[SOGGA] Ca2LaTaO6 (R-3): formation energy = -3.12 eV per atom
[DFT (PBEsol)] In2WO6 (C2/m): avg. 1NN shell distance (In site) = 2.328 Å